Calculated properties

According to HSE06, the Y₃CoTe (110) surface (space group P2₁/m) (6.9 Å film) has a density of states within about 0.2 eV of the Fermi level of 0.761 states/eV per atom.
According to r2SCAN+SOC, the Ti₂TaMo₆ (010) surface (space group C2/m) (13.2 Å film) has a density of states within about 0.2 eV of the Fermi level of 0.888 states/eV per atom.
According to HSE06, Hf₂Ti₃CN₄ (space group I4mm) has a density of states within about 0.2 eV of the Fermi level of 0.311 states/eV per atom.
At the LDA level, the Mg₂Pd (100) surface (space group I4/mcm) (12.6 Å film) (remark: doubtful) shows a density of states within about 0.2 eV of the Fermi level of 0.470 states/eV per atom.
According to PBEsol, the (11-20) surface of Mn4AlSnC2 (space group P-6m2) (5.9 Å film) (remark: not the ground state) has a density of states within about 0.2 eV of the Fermi level of 0.723 states/eV per atom, a spin polarisation near the Fermi level of -21.65 % and a largest spin moment on one atom of 2.312 μB.
According to r2SCAN, the (100) surface of U2Ir2Sn (space group P4/mbm) (7.6 Å film) has a density of states within about 0.2 eV of the Fermi level of 1.169 states/eV per atom, a spin polarisation near the Fermi level of 48.44 % and a largest spin moment on one atom of 2.359 μB.
At the r2SCAN+SOC level, the Pt₂AgB (100) surface (space group P2₁/m) (11.2 Å film) shows a density of states within about 0.2 eV of the Fermi level of 0.323 states/eV per atom.
At the r2SCAN+SOC level, the (110) face of MoP (molybdenum monophosphide) (space group I4₁md) (4.5 Å film) shows a density of states within about 0.2 eV of the Fermi level of 0.856 states/eV per atom.
According to PBEsol, TaCoNiSi₃ (space group R3m) has a density of states within about 0.2 eV of the Fermi level of 0.242 states/eV per atom, a shear modulus (Hill average) of 88.38 GPa, a Young's modulus (Hill average) of 229.4 GPa, an elastic constant C11 of 318.6 GPa, an elastic constant C12 of 130.1 GPa and an elastic constant C13 of 117.3 GPa.
According to v2-sregTM, the Ti₂CoGa (110) surface (space group P4/mmm) (9.8 Å film) has a density of states within about 0.2 eV of the Fermi level of 1.020 states/eV per atom.
At the PBEsol level, the YRh₂PdGa₄ (112̄0) surface (space group R3̄m) (10.5 Å film) shows a density of states within about 0.2 eV of the Fermi level of 0.533 states/eV per atom.
According to r2SCAN, Hf₂CSn (space group R3m) has a density of states within about 0.2 eV of the Fermi level of 0.323 states/eV per atom and a mean Fermi velocity of 6.869 10⁵ m/s.